First-principles data

r2SCAN run on Sr2Mg4BiSb3 [Amm2, orthorhombic] finished: highest zone-centre vibration of the computed cell = 310.0 cm⁻¹
HSE06 run on MnTe [Cmc21], +0.8% uniaxial strain along [100] finished: highest zone-centre vibration of the computed cell = 188.3 cm⁻¹, largest spin moment on one atom = 4.619 μB, energy relative to the unstrained cell = 0.233 meV/atom, uniaxial stress, positive in tension = 0.288 GPa [experiment: unstrained MnTe (NiAs type, P63/mmc): ordered moment 5 μB (for Mn)]
HSE06+D3(BJ) run on YFAt2 [Cm, monoclinic] finished: highest zone-centre vibration of the computed cell = 277.0 cm⁻¹
SevenNet-l3i5 (machine-learned potential) run on Sr2Al7GaS14 [P1] finished: highest zone-centre vibration of the computed cell = 486.7 cm⁻¹, energy of mixing from SrGa4S7 and SrAl4S7 in the C2/c structure = -0.414 meV/atom
r2SCAN run on MgZn7Si4 [P-43m, cubic] finished: highest zone-centre vibration of the computed cell = 350.2 cm⁻¹, energy of mixing from Mg2Si and Zn2Si in the Fm-3m structure = 6.978 meV/atom
PET-OMat-S (machine-learned potential) run on BaCa3Sn2Bi2 [Fmmm, orthorhombic] finished: highest zone-centre vibration of the computed cell = 161.8 cm⁻¹
PBEsol run on AgCoSe2 [C2/m, monoclinic] finished: highest zone-centre vibration of the computed cell = 307.9 cm⁻¹
MACE-MPA-0 (machine-learned potential) run on BaIrCoB2 [I-4m2, tetragonal] finished: highest zone-centre vibration of the computed cell = 696.0 cm⁻¹
HISS run on CaInAlCl4F2 [C2, monoclinic] finished: highest zone-centre vibration of the computed cell = 688.8 cm⁻¹, energy of mixing from CaInAlF6 and CaInAlCl6 in the P312 structure = -18.13 meV/atom
r2SCAN run on Ba2Y2O5 [Ima2, orthorhombic] finished: highest zone-centre vibration of the computed cell = 646.8 cm⁻¹
MACE-MPA-0+D3(BJ) (machine-learned potential) run on AlSeCl [P-1, triclinic] finished: highest zone-centre vibration of the computed cell = 517.5 cm⁻¹
r2SCAN run on rock salt barium sulphide finished: highest zone-centre vibration of the computed cell = 177.3 cm⁻¹
PET-MAD-S 1.6 (machine-learned potential) run on MgCdPd3Si [R3m] finished: highest zone-centre vibration of the computed cell = 413.9 cm⁻¹
PBEsol run on ScIn3O6 [Pmn21, orthorhombic] finished: highest zone-centre vibration of the computed cell = 607.8 cm⁻¹
r2SCAN+D3(BJ)-ATM run on InGaV2O8 [C2/m, monoclinic] finished: highest zone-centre vibration of the computed cell = 955.2 cm⁻¹, energy of mixing from InVO4 and GaVO4 in the Cmcm structure = -1.015 meV/atom
PBEsol run on Ag2GaBTeSe3 [P1, triclinic] finished: highest zone-centre vibration of the computed cell = 556.0 cm⁻¹, energy of mixing from Ag2GaBSe4 and Ag2GaBTe4 in the I-4 structure = 6.859 meV/atom, hole mass (harmonic mean over directions) = 0.208 m_e